Computed values

Crystal	System	Method	Remark	Slab energy in excess of the bulk crystal divided by the total area of both surfaces [J/m²]	Energy difference E − E$_{m}$ (m: bulk monoclinic P21/c phase) [meV per cation]
vacuum-separated Hf$_{0.5}$Zr$_{0.5}$O$_{2}$ (001) slab containing 7 cation planes and constructed from the non-centrosymmetric orthorhombic structure (space group Pca2_1)	polar axis c, Hf and Zr in alternate planes, bare, faces named by its polarization as cut	one-shot HSE06 on r2SCAN+rVV10 orbitals and geometries	not checked against measurements; the film left that phase as it relaxed, and what it became depends on the search	1.294	371.9